DFT results

| Crystal | Symmetry | Case | Method | Remark | Result |
|---|---|---|---|---|---|
| N6RuW5 | P-6m2, no. 187 | - | PBEsol | - | formation energy from the elements -0.17 eV/atom |
| AuNi | P4/nmm, no. 129 | at 8 GPa | PBEsol | - | net magnetic moment μ 0.22 Bohr magnetons per atom |
| Al4AsInP4 | R3m, no. 160 | - | PBEsol | - | computed electronic band gap 1.13 eV |
| AlBa2GaSn2Zn4 | Amm2, no. 38 | - | HSE06 | - | speed of sound (shear waves, polycrystal) 2.303 km/s; elastic-constant Debye temperature TD 262.2 K |
| HgMgS4Zn2 | R3m, no. 160 | - | PET-OMat-S (machine-learned potential) | - | formation energy from the elements -0.77 eV/atom |
| O2SnZn | I4mm, no. 107 | - | MACE-MPA-0 (machine-learned potential) | - | average volume per atom 16.4 A^3/atom |
| Cl6RbV | F-43m, no. 216 | - | PBEsol | doubtful | orientationally averaged electronic relative permittivity εr,∞ 4.374; directionally averaged long-wavelength refractive index 2.091 |
| Ag2PbS4Zn | I-4, no. 82 | -0.5% biaxial strain in the (001) plane | HSE06 | - | computed Eg^dir 0.807 eV; ΔE vs. the undeformed cell 0.192 meV atom⁻¹; average in-plane stress (tensile positive) -0.255 GPa |
| AlB2GaIn2N6 | P1, no. 1 | at 1.5 GPa | BLYP | - | computed Eg^dir 2.153 eV |
| GaNi8 | I4/mmm, no. 139 | - | PBEsol+SOC | - | net magnetic moment μ 0.32 Bohr magnetons per atom |
| Ag5F8Sc | C2/m, no. 12 | - | r²SCAN | - | G_VRH 6.93 GPa; modulus of elasticity (Hill average) 19.82 GPa; Hill-averaged Poisson ratio 0.430; longitudinal wave speed cL in a polycrystal 3.160 km/s; speed of sound (shear waves, polycrystal) 1.108 km/s |
| As3Ga5Sb2 | R3m, no. 160 | - | PET-OMAD-S (machine-learned potential) | - | average volume per atom 25.0 A^3/atom |